Calculated properties

compound & space group & lab value & method & ΔEf [eV atom⁻¹] \\
\hline
CoSi & P2_1/c & CoSi (FeSi type, P213): formation enthalpy -24 kcal/mol, or -0.52 eV/atom & MACE-MPA-0 (machine-learned potential) & -0.55 \\